homogeneous gas reaction in which NbF₅ and AlH₃ swap ligands to yield NbHF₄ and AlH₂F
functional: r2SCAN-D4//ωB97X-D3(BJ)
remark: not checked against measurements
reaction enthalpy at 298 K: -17.2 kJ/mol

NiCl₂(10-14), reaction Ni* + dmpe(g) → Ni(dmpe)* (dmpe = 1,2-bis(dimethylphosphino)ethane) at a top Ni atom (originally bonded to 5 Cl), 1.44 nm^2 surface supercell
functional: ωB97M-V//r2SCAN+rVV10
remark: not checked against measurements
reaction energy of the ligand's uptake: -2.61 eV

gaseous GeClBr2, name: dibromochlorogermyl radical
functional: ωB97X-D3(BJ)
harmonic wavenumber (mode 1 of 6 in ascending order): 89 cm-1
harmonic wavenumber (mode 2 of 6 in ascending order): 112 cm-1
harmonic wavenumber (mode 3 of 6 in ascending order): 140 cm-1
harmonic wavenumber (mode 4 of 6 in ascending order): 288 cm-1
harmonic wavenumber (mode 5 of 6 in ascending order): 335 cm-1
harmonic wavenumber (mode 6 of 6 in ascending order): 431 cm-1

gas-phase DEA pathway of InCl₂(NC₄H₈) with InCl₂⁻ as the ionic fragment and NC₄H₈ as the neutral fragment, ligand: pyrrolidino
functional: r2SCAN-D4//ωB97X-D3(BJ)
remark: not checked against measurements
thermochemical threshold energy at 0 K: -1.18 eV

amorphous phase of In-Ga-Zn-O with 4:1:1 cation stoichiometry, In atom (with a share of the trapped electrons; neighbours O at 2.12, 2.16, 2.24, 2.46 and 2.51 Å; nearest metal In at 2.81 Å; 3.75 Å from the defect) at interstitial H (charge -1; as a hydroxyl; nearest metals Ga at 2.3 Å, In at 2.4 Å, In at 2.6 Å, Zn at 2.7 Å and In at 2.7 Å)
functional: HSE06 ΔSCF on r2SCAN geometries
remark: not checked against measurements; a learned potential made the glass; metals trap two of the electrons, and in HSE06 such forms are almost never as stable as charge +1; without the cell's charged background, about 0.2 eV higher per unit of positive charge
core-level In 3d binding-energy shift (relative to its element's mean in the defect-free film): -0.48 eV

O atom adsorbed on bare ZrN(100), 0.73 adsorbates per nm²
functional: r2SCAN+rVV10
remark: this method missed its lab check; the program warned about an electronic state; a bond of the surface opens
adsorption energy (negative if bound): -6.54 eV
adsorption energy (against half a free O2 molecule): -3.70 eV

gaseous Ni(dmamp)2, name: bis(1-dimethylamino-2-methyl-2-propoxo)nickel
functional: ωB97M-V//ωB97X-D3(BJ)
change in the cation's energy on relaxing from the neutral's geometry: -0.38 eV

TiCl₄(ads) on C54-TiSi₂(111) (Si-term., 17.6 Ti/nm² preadsorbed), cell cross-section 1.36 nm^2
functional: optB88-vdW//rev-vdW-DF2
remark: the same calculation in rev-vdW-DF2 missed its lab check on clean surfaces; it may split as it lands
adsorption energy (negative if bound): -5.92 eV
change in adsorption energy from the clean surface (positive if weaker): -5.13 eV

O vacancy with 2 added H atoms near the amorphous Al₂O₃/amorphous InGaZn₄O₇ interface, 6.4 angstroms inside the InGaZn₄O₇ (amorphous) from interface 1
functional: HISS
remark: one site in one model; a metastable level in HSE06; the glass itself may hold the carrier; the passivant doesn't stay bonded at the defect; includes a wider rearrangement of the stack; the same calculation in HSE06 missed its lab check
transition level above valence band of amorphous InGaZn4O7 (+4/+3): 3.20 eV

amorphous phase of In-Ga-Zn-O with 5:1:6 cation stoichiometry, O atom (bonded to 2 In, 1 Ga and 1 Zn; 3.03 Å from the defect) at an O vacancy holding two H (charge +2; as one H on metal and a hydroxyl; the missing O was bonded to 3 In; nearest metals In at 2.0 Å, In at 2.3 Å, In at 2.6 Å, In at 2.9 Å and In at 3.3 Å)
functional: r2SCAN
remark: not checked against measurements; a learned potential made the glass; without the cell's charged background, about 0.2 eV higher per unit of positive charge; with the core hole its sign may differ
initial-state O 1s binding-energy shift (relative to its element's mean in the defect-free film): 0.49 eV
initial-state O 1s binding-energy shift (relative to the same atom without the defect): 0.13 eV

amorphous InGaZnO4 of low density (5.24 g/cm³), O atom (bonded to 1 In and 2 Ga; 3.59 Å from the defect) at interstitial H (charge -1; as a hydroxyl; nearest metals Ga at 2.3 Å, Zn at 2.6 Å, Ga at 2.7 Å, Ga at 3.0 Å and In at 3.6 Å)
functional: HSE06 on r2SCAN geometries
remark: such values missed their lab check; a learned potential made the glass; metals trap two of the electrons, and in HSE06 such forms are almost never as stable as charge +1
quadrupole coupling C_Q of ¹⁷O: 5.15 MHz

gas-phase dissociation Mo(NtBu)Br2⁻ → MoBr2⁻ + NtBu
functional: ωB97M-V//ωB97X-D3(BJ)
remark: not checked against measurements; a ground state's spin is unsure
dissociation energy at 0 K: 3.90 eV

a-Si₂N₂O surface (1.7 NH₂ nm⁻², 3.4 OH nm⁻², 3.4 NH nm⁻²), band of the O-H stretch of hydrogen-bonded OH bonded to Si (mixed with the N-H stretch of hydrogen-bonded NH bonded to two Si; the lower in wavenumber of 2 such; one mode per cell), supercell cross-section 1.2 nm²
functional: PBEsol
remark: such values missed their lab check in r2SCAN+rVV10; one small patch, and a learned potential made the glass
harmonic wavenumber: 3315 cm-1

amorphous phase of In-Ga-Zn-O with 1:1:4 cation stoichiometry, Zn atom (bonded to 4 O; 3.98 Å from the defect) at an O vacancy (charge 0; the missing O was bonded to 2 Ga and 1 Zn; nearest metals Ga at 1.4 Å, Ga at 1.6 Å, Zn at 1.7 Å, Ga at 3.1 Å and Ga at 3.5 Å)
functional: HSE06 on r2SCAN geometries
remark: such values missed their lab check; a learned potential made the glass
quadrupole coupling C_Q of ⁶⁷Zn: 15.2 MHz

a free-standing (011) film of 8 cation layers cut from polar orthorhombic (Pca21) ZrO2, polar axis c, with 1 × (O replaced by N on the positive face and O replaced by F on the negative face) per 38 Å² cell
functional: r2SCAN+rVV10
remark: not checked against measurements
spacing between cation layers 1 and 2 (counted from the polarization's positive face): 1.202 Å
spacing between cation layers 2 and 3 (counted from the polarization's positive face): 2.130 Å
spacing between cation layers 3 and 4 (counted from the polarization's positive face): 1.710 Å
spacing between cation layers 4 and 5 (counted from the polarization's positive face): 1.854 Å
spacing between cation layers 5 and 6 (counted from the polarization's positive face): 1.755 Å
spacing between cation layers 6 and 7 (counted from the polarization's positive face): 1.884 Å

gas-phase dissociative electron attachment e⁻ + AcOMe → CH3CO⁻ + OCH3, parent molecule: methyl acetate
functional: r2SCAN-D4//ωB97X-D3(BJ)
remark: not checked against measurements
thermochemical threshold energy at 0 K: 3.75 eV

CH₂CCH* → CH₂CC* + H* on Ir(211)
functional: RPBE//rev-vdW-DF2
remark: not checked against measurements
reaction energy (each species adsorbed separately): -0.46 eV

fourth transition state in the aqueous cleavage of the Si-O bond of SiF3-OGe(OH)3 (a cluster model of SiGe's oxide) by water, 3 further explicit waters, in pure water, associative path; at this point: Si-O breaks
functional: B3LYP-D4/C-PCM
Si-O distance (bond to the leaving group): 2.190 Å
magnitude of the imaginary frequency: 116 cm-1

hydroxylated wurtzite ZnO(0001) with 5.6 nm⁻² bridging OH, dosed to an adsorbed HF coverage of 1.8 nm⁻², 1.08 nm^2 surface supercell
functional: rev-vdW-DF2//r2SCAN+rVV10
remark: a rebuilt layer, which a real surface needn't reach; the polar slab has an unscreened field
shift of the vacuum level from the unmodified surface (against the potential deep in the slab): 1.13 eV

gas-phase dissociative ionization e⁻ + SnMe(NMe2)3 → Sn(NMe2)3⁺ + CH3 + 2 e⁻
functional: r2SCAN-D4//ωB97X-D3(BJ)
remark: not checked against measurements
thermochemical threshold energy at 0 K: 8.70 eV

bare α-Al2O3(0001), intact adsorbed CF4, coverage 0.73 per nm²
functional: r2SCAN on r2SCAN+rVV10 geometries
shift of the vacuum level by the adsorbate (relative to the adsorbate-free surface): -0.34 eV

monoclinic HfO2 (P21/c), Gd on Hf's site, in the growth that favours it most, with chemical potentials relative to the elements of -7.92 eV for Gd and -9.21 eV for Hf
functional: r2SCAN with HSE06 band edges
remark: the guest's 4f shell is frozen; not checked against measurements
formation energy with Fermi level at valence band top (charge +1): 1.64 eV
formation energy with Fermi level at valence band top (charge -1): 2.87 eV
formation energy with Fermi level in mid gap: 0.02 eV

organosilicate glass (SiCOH) with one methyl group to each Si (modelled as Si22C22O33H66), one H2 molecule, at one cell's lowest site, centred 2.46 Å from the nearest atom of the undisturbed glass, closest contact H to H 2.63 Å
functional: r2SCAN on r2SCAN+rVV10 geometries
remark: not checked against measurements; the glass is a bond-switching model
solution energy (from the free gas, negative if bound): -0.03 eV

near-interface V_O, monoclinic HfO₂(001) on amorphous SiO₂, d = 0.6 Å from interface 2 into a-SiO₂, first shell 1 Hf / 1 Si
functional: TASK
remark: one site in one model; the same calculation in HSE06 missed its lab check
effective correlation energy U (charge 0): 2.13 eV
effective correlation energy U (charge -1): 0.66 eV